Formula; Symmetry; Case; Method; Remark; Result
hexagonal CsScS2 (11-20); P63/mmc; slab thickness = 5.7 Å; SOGGA; -; CBM depth below vacuum 2.3 eV
ilmenite-type NiTiO3; -; manganese incorporated on the titanium sublattice, Mn doping level: 12.5%; hybrid DFT (HSE06); not the ground state; "cell length a 5.009 angstrom; unit-cell edge length c 13.76 angstrom; mean distance between the dopant and its 6 nearest neighbours 1.914 angstrom; volume change per atom -0.745 %"
Ag4Cu; -; (001) film, about 9 Å thick ({111} on the underlying cubic axes), with Zn for the outermost Ag; DFT-PBEsol; -; work function Φ 4.5 eV
monoclinic BaAgSbSe3 (010); P21/m; slab thickness = 8.5 Å; MACE-MPA-0 (machine-learned potential); -; surface energy γ 0.3 J/m2
orthorhombic Ti5Co6Ni; Immm; -; DFT (r2SCAN); -; "cell length a 3.987 angstrom; lattice parameter b 6.225 angstrom; unit-cell edge length c 11.88 angstrom; mass density 7.338 g/cm^3; mean NN distance 2.453 angstrom; minimum atomic pair distance r_min 2.414 angstrom"
rhombohedral Ti2TaNbC3 (11-20); R3m; slab thickness = 4.6 Å; r²SCAN+SOC; -; N(E) within ~0.2 eV of EF 0.666 states/eV per atom
cubic BaSrZnSeO6; F-43m; -; DFT (r2SCAN); -; computed band gap 0.3 eV
Hf2TaSn2Se10; C2/m; neutral Se vacancy (next to 2 Hf and 1 Sn), 45-atom cell; DFT (r2SCAN); doubtful: the cells may differ in a second way, such as a distortion that only some of them made, so their differences needn't come from the stated change; N(E) within ~0.4 eV of EF 0.208 states/eV per atom
PtPdTe3S; -; nickel incorporated on the platinum sublattice in a sheet, substituted fraction x = 1/4; vdW-DF-cx; doubtful: it includes the strain energy of another functional's geometry; substitution energy E_sub 0.4 eV
monoclinic SrZrO3 (001); C2/c; slab thickness = 11.1 Å; MS-B86bl; doubtful: it includes the strain energy of another functional's geometry; surface energy γ 0.7 J/m2
orthorhombic Ba4TeSI2; Cmmm; -; DFT (LDA); -; N(E) within ~0.4 eV of EF 0.421 states/eV per atom
trigonal VPt3Se5Te3; P3m1; sulfur incorporated on the tellurium sublattice (site 2 of 3), substituted fraction x = 1/9; rVV10; -; "N(E) within ~0.4 eV of EF 0.404 states/eV per atom; degree of spin polarisation around EF 42.98 %; total spin magnetic moment of the cell 4.371 μB; maximum site-projected spin moment 1.623 μB"
tetragonal ZrTiCu (100); P4/nmm; slab thickness = 6.1 Å; r²SCAN+rVV10; -; N(E) within ~0.2 eV of EF 1.210 states/eV per atom
tetragonal RhPt2; I41/amd; -; DFT (r2SCAN); -; heat of formation 0.0 eV per atom
tetragonal CaZn2Al2; I4/mmm; neutral calcium vacancy defect, 25-atom host supercell; DFT (LDA); -; N(E) within ~0.4 eV of EF 0.392 states/eV per atom
PtCoO2; R-3m; -; DFT (r2SCAN); doubtful: two programs disagree under PBEsol; N(E) within ~0.4 eV of EF 0.184 states/eV per atom